compound; space group; case; theory; result
PtDyP; P-6m2; (10-11) face, outermost layer P, subsurface Dy; r²SCAN; electron work function 4.0 eV
AlInCu2Te4; I-4; Si dopant on an Al site; HSE; "trap level Et − Ev (0/+) 1.21 eV; trap depth Ec − Et (0/+) 0.34 eV; trap level Et − Ev (−/0) 1.27 eV; trap depth Ec − Et (−/0) 0.28 eV"